[r2SCAN+rVV10] TiN(111) where the next N layer is entirely O, one in three of which bears H, reaction O-H* + AlMe3 → O-AlMe2* + CH4 (first ligand exchange), 0.93 nm² surface cell: Bader charge of the reacting H atom at the transition state = 0.50 e, Bader charge of the reacting Al atom at the transition state = 2.44 e, Bader charge of the reacting C atom at the transition state = -0.66 e
[r2SCAN+rVV10] perovskite SrHfO3 with 1 La and 1 Na both substituting for Sr per 8 formula units, most stable of the arrangements considered, mechanically free, symmetry Pm (remark: not checked against measurements): mean bond length of Sr = 2.667 Å, shortest bond of Sr = 2.489 Å, effective coordination number of Sr = 8.1, largest displacement of Sr from its ideal site = 0.21 Å, mean bond length of La = 2.573 Å, shortest bond of La = 2.428 Å
[HSE] theta-Al2O3, (v_{O} + Mg_{Al}) complex, charge 0, spin 1/2, on the O site with 3 Al at a mean 1.83 Å and the Al site with 6 O at a mean 1.93 Å, about C1 symmetry, nucleus: Al with 3 O at 1.74 to 1.78 Å, with the most spin (remark: this charge is never the stable one; the isotropic part lacks core polarization): principal ²⁷Al hyperfine value (smallest in size) = 498 MHz, principal ²⁷Al hyperfine value (middle in size) = 498 MHz, principal ²⁷Al hyperfine value (largest in size) = 591 MHz
[HSE06 on r2SCAN geometries] amorphous InZnO_x (In/Zn = 1/5), Zn atom (bonded to 4 O; to 5 O without the defect; 3.03 Å from the defect) at interstitial H (charge +1; as a hydroxyl; nearest metals Zn at 2.2 Å, Zn at 2.4 Å, Zn at 2.5 Å, Zn at 2.6 Å and Zn at 3.0 Å) (remark: such values missed their lab check; a learned potential made the glass; includes a lasting rearrangement of the glass): quadrupole coupling C_Q of ⁶⁷Zn = 22.3 MHz
[HSE] ZnInGaO4 (R3m), Co on In's site: distance from the Co atom to its nearest neighbour, O (charge +1) = 1.94 Å, displacement of the Co atom from the lattice site (charge +1) = 0.01 Å, distance from the Co atom to its nearest neighbour, O (charge 0) = 2.03 Å, displacement of the Co atom from the lattice site (charge 0) = 0.00 Å, distance from the Co atom to its nearest neighbour, O (charge -1) = 2.16 Å, displacement of the Co atom from the lattice site (charge -1) = 0.00 Å
[DD-PBE0 on HSE06 geometries] alpha-quartz SiO2 (#154), (S_{O} + As_{Si}) complex, charge 0, spin 1/2, about C1 symmetry, nucleus: As with 3 O at 1.75 to 1.79 Å and 1 S at 2.34 Å, part of the defect, 2.34 Å from the atom with the most spin (remark: the isotropic part lacks core polarization): isotropic ⁷⁵As hyperfine coupling a = 3392 MHz, axial ⁷⁵As hyperfine coupling b (A∥ = a + 2b) = 75.1 MHz
[r²SCAN] amorphous In-Ga-Zn-O (In:Ga:Zn = 3:1:2), Zn atom (bonded to 5 O; 3.79 Å from the defect) at an O vacancy holding one H (charge +1; as H on metal; the missing O was bonded to 3 In and 1 Ga; nearest metals Ga at 1.9 Å, In at 2.2 Å, In at 2.3 Å, In at 2.7 Å and Zn at 3.0 Å) (remark: such values missed their lab check; a learned potential made the glass; the sign means little, as η is near 1): quadrupole coupling C_Q of ⁶⁷Zn = -14.8 MHz, field-gradient asymmetry η = 0.90
[GGA-PBEsol] bare Mo(110), band of the antisymmetric C-H stretch of CH2 bonded to C and three Mo (one mode per cell) at the reacting site before the step Et* + H* → C2H6 (earlier: C2H6 dissociates at a bond to H), 1.1 nm² cell: mean length of the stretching bonds = 1.145 Å